{"compound": "ZnInI3", "space_group": "Pmma, orthorhombic", "method": "r2SCAN+rVV10", "shear modulus G [GPa]": 7, "Young's modulus [GPa]": 18}
{"compound": "Mg3Rh2Cu2CdSb4 (101) surface", "space_group": "Pm, monoclinic", "method": "RPBE", "RPBE-calculated hydrogen adsorption energy ΔE_H* [eV]": -0.37}
{"compound": "BaNd4Os5Si15", "space_group": "I4", "system": "(120) surface", "method": "r2SCAN", "work function [eV]": 4.02}
{"compound": "ordered Ba0.5Ca0.5O2", "space_group": "C2/m, monoclinic", "method": "HSE06", "calculated minimum direct band gap [eV]": 4.13, "bandgap calculated with spin–orbit coupling (SOC) [eV]": 4.12}
{"compound": "W2MoN3", "space_group": "P4mm, tetragonal", "method": "r2SCAN", "calculated band gap [eV]": 0.00}
{"compound": "BaSrSiS4", "space_group": "Pnma, orthorhombic", "method": "r2SCAN", "enthalpy of formation [eV/atom]": -1.84}
{"compound": "Li2PbTeO6", "space_group": "R3, rhombohedral", "method": "r2SCAN+rVV10", "net spin moment [Bohr magnetons per atom]": 0.00}
{"compound": "Y4RhSe3 (010) surface", "space_group": "Cmmm, orthorhombic", "method": "RPBE", "RPBE-calculated hydrogen adsorption energy ΔE_H* [eV]": -0.66, "DFT-RPBE NH adsorption energy [eV]": -0.69, "H adsorption energy minus NH adsorption energy (RPBE) [eV]": 0.02}
{"compound": "Ti4GaGe3Sb3Te", "space_group": "P4/nmm, tetragonal", "method": "r2SCAN", "shear modulus G [GPa]": 74, "Young's modulus [GPa]": 178}
{"compound": "CaHfN2", "space_group": "P4/nmm", "method": "a search for surface states (r2SCAN)", "remark": "may differ on a face or cut of like energy", "calculated energy range of the band gap covered by surface states [eV]": 0.10, "calculated band gap narrowing due to occupied surface states [eV]": 0.04, "calculated in-gap extent of unoccupied surface states below the bulk CBM [eV]": 0.06}
{"compound": "Na2O2 (disodium peroxide)", "space_group": "I4_1/acd, tetragonal", "method": "HSE06", "calculated minimum direct band gap [eV]": 4.67}
{"compound": "ZrRe2 (10-10) surface", "space_group": "R-3m, rhombohedral", "method": "r2SCAN", "surface energy γ [J m⁻²]": 3.05}
{"compound": "ScZr23N32", "space_group": "Pm, monoclinic", "method": "r2SCAN", "calculated density [g/cm3]": 6.20, "energy above the convex hull of competing phases [meV per atom]": 26, "cohesion energy [eV/atom]": 6.93, "density of states at the Fermi energy [per eV per atom]": 0.12}
{"compound": "ordered In0.5Al0.5P", "space_group": "I-42d, tetragonal", "method": "r2SCAN+rVV10", "B_0 [GPa]": 81}
{"compound": "MgFe17Zn8", "space_group": "P4/m, tetragonal", "method": "r2SCAN", "site magnetic moment (max.) [Bohr magnetons]": 2.90, "volume magnetization μ_0M [T]": 1.61, "magnitude of the spin polarisation P at the Fermi energy [%]": 42, "E(lowest non-FM order) − E(FM) [meV per magnetic atom]": 55}
{"compound": "Ru2NbSn", "space_group": "I4/mmm, tetragonal", "method": "r2SCAN", "enthalpy of formation [eV/atom]": -0.31}
{"compound": "CuP15", "space_group": "P-1, triclinic", "system": "spin polarization neglected", "method": "r2SCAN", "volume per atom [Å3/atom]": 22.0}
{"compound": "Eu3Sc4O9 (01-12) surface", "space_group": "R3, rhombohedral", "method": "r2SCAN", "remark": "perhaps lowered by a distortion", "surface energy γ [J m⁻²]": 1.07}
{"compound": "Sr4Zr2GeSiO12", "space_group": "R-3, rhombohedral", "method": "r2SCAN", "volume per atom [Å3/atom]": 12.1}
{"compound": "AgZn2InS4", "space_group": "I-4, tetragonal", "method": "r2SCAN", "net spin moment [Bohr magnetons per atom]": 0.00}
{"compound": "CsBaAu3 (010) surface", "space_group": "Cmcm, orthorhombic", "method": "r2SCAN", "surface energy γ [J m⁻²]": 0.07}
{"compound": "TaNb5C6", "space_group": "C2/m, monoclinic", "method": "r2SCAN", "B_0 [GPa]": 316}
{"compound": "skutterudite Ge3Ir2S3", "method": "a search for surface states (r2SCAN)", "remark": "may differ on a face or cut of like energy", "calculated energy range of the band gap covered by surface states [eV]": 0.62, "calculated band gap narrowing due to occupied surface states [eV]": 0.00, "calculated in-gap extent of unoccupied surface states below the bulk CBM [eV]": 0.62}
{"compound": "PrRh4Hg2B2", "space_group": "P-31m", "method": "r2SCAN", "enthalpy of formation [eV/atom]": -0.53}
{"compound": "Pb4PtIr3O14", "space_group": "C2/m, monoclinic", "method": "r2SCAN", "shear modulus G [GPa]": 84, "Young's modulus [GPa]": 214}
{"compound": "TlInSe2 (thallium indium selenide)", "space_group": "C2/c, monoclinic", "method": "r2SCAN+rVV10", "shear modulus G [GPa]": 11, "Young's modulus [GPa]": 28}
{"compound": "Ti4Au2SiC2", "space_group": "P6_3/mmc, hexagonal", "method": "r2SCAN", "net spin moment [Bohr magnetons per atom]": 0.00}
{"compound": "Co2TiSi4O12", "space_group": "P-1", "method": "r2SCAN+U+rVV10", "calculated density [g/cm3]": 3.47, "energy above the convex hull of competing phases [meV per atom]": 50}
{"compound": "ordered W0.5Mo0.5O3", "space_group": "P3, trigonal", "method": "r2SCAN+U", "volume per atom [Å3/atom]": 14.4}
{"compound": "Zn23SnTe24", "space_group": "P-4m2", "system": "(100) surface", "method": "r2SCAN+rVV10", "surface energy γ [J m⁻²]": 0.36}
{"compound": "Mg3Hg4Cd8SnS16", "space_group": "Pm, monoclinic", "method": "r2SCAN", "electronic contribution to the dielectric constant from r2SCAN": 5.94}
{"compound": "Tb4O4(O2)Cl2", "space_group": "C2/m, monoclinic", "method": "HSE06", "remark": "4f levels left out", "calculated band gap [eV]": 5.52}